Calculated properties

DFT-r2SCAN gives Tl2InTaS5 (Pc) a mass density of 6.04 g cm⁻³, an energy above the convex hull of competing phases of 38 meV/atom and a cohesive energy of 4.06 eV/atom.
DFT-r2SCAN gives SrY2BiSe6 (P2/m) a magnetic moment of 0.00 μ_B/atom.
DFT-r2SCAN predicts that NaCaYTe₃ (P3m1, no. 156) has a K_0 of 31 GPa.
DFT-r2SCAN predicts that SrAu₅Al₂As (Pmma, no. 51) has a mass density of 11.19 g cm⁻³, an energy above the convex hull of competing phases of 42 meV/atom, a cohesive energy of 3.75 eV/atom and an electronic density of states at the Fermi level N(E_F) of 0.27 per eV per atom.
r²SCAN+DMFT at 600 K with J = 0.9 eV and a fixed double counting gives Mn₂TiSn (Fm-3m, no. 225) (j: 0.9, double counting: fixed, bands: r2scan, kelvin: 600) a spectral weight on magnetic ions normalised to the total at the poorer edge of the DMFT energy gap, assigned 0 if there is no gap or a broad band sets it of 0.00 %.
DFT-r2SCAN gives RbKAgO(NO₃) (P-1, no. 2) a mass density of 3.39 g cm⁻³, an energy above the convex hull of competing phases of 59 meV/atom and a cohesive energy of 3.49 eV/atom.
DFT-r2SCAN predicts that RaRuO₄ (I4₁/amd, no. 141) has a magnetic moment of 0.00 μ_B/atom.
DFT-HSE06 predicts that Dy₂MgS₄ (C2/m, no. 12) (remark: 4f levels left out) has a theoretical bandgap of 1.57 eV. Measurements on Dy2MgS4 (monoclinic) find a band gap of 2.38 eV (single crystal).
r²SCAN+rVV10 predicts that Cu₃AlP₂ (I-42d, no. 122) has a formation enthalpy of -0.19 eV/atom.
r²SCAN+U gives CoMn₂WO₆ (R3, no. 146) a formation enthalpy of -1.97 eV/atom.
DFT-r2SCAN gives Sr₃CoNbN₄ (P-1, no. 2) a theoretical bandgap of 0.00 eV.
r²SCAN+U+rVV10 predicts that BiMnF₆ (P2₁/m, no. 11) (remark: the magnetic order is undecided) has a maximum local moment m_max of 3.25 Bohr magnetons, a saturation magnetic polarisation J_s of 0.45 T and an energy advantage of parallel spin alignment over the best alternative arrangement of 0.0 meV per magnetic atom.